compound; symmetry; case; method; result; observed
Al2GaInN4; Cm, No. 8; magnesium substituting for aluminum (MgAl) (site 2 of 4), 1/8 substitution; hybrid DFT (HSE06); "computed largest gap near EF 2.601 eV; computed energy gap between occupied and unoccupied states 0.000 eV"; -
Sb2Te3; -; silicon substituting for antimony (SiSb) in a sheet, x_Si = 12.5%; DFT-PBE; "computed largest gap near EF 0.533 eV; computed energy gap between occupied and unoccupied states 0.000 eV"; -
Al2GaIn3N6; P3m1, No. 156; silicon substituting for nitrogen (SiN) (next to 3 Al and 1 In), 1/18 substitution; HSEsol; "computed largest gap near EF 0.517 eV; computed energy gap between occupied and unoccupied states 0.000 eV; net μ_spin per cell 1 μ_B; largest atomic spin magnetic moment 0.211 μ_B"; -
Zn2SeTe; P3m1; -; DFT (r2SCAN); "computed largest gap near EF 1.001 eV; computed energy gap between occupied and unoccupied states 1.001 eV"; ZnSe0.5Te0.5 (alloy, F-43m): band gap 2.12 eV